Formula  Space group  Functional  Remark  Energy relative to the composition-weighted average of RbHg4As3 and RbCd4As3 in their P4/mmm forms [meV per atom]
Hg2Cd2RbAs3  P-4m2  DFT (PBE)  doubtful: the cell and its end members may not have kept one structure  52.13